We ran r²SCAN on orthorhombic YFe5Al7 (space group No. 44) and found that its plasma frequency ωp is 3.05 eV, its rms electron group velocity at EF is 3.66 ×10⁵ m/s, its product of electrical resistivity ρ and carrier mean free path λ is 22.0 ×10⁻¹⁶ Ω m², its lowest plasma frequency ωp is 2.31 eV, its Drude plasma energy (maximum over directions) is 3.75 eV and its product of resistivity and electron mean free path along the most favourable axis is 15.9 ×10⁻¹⁶ Ω m².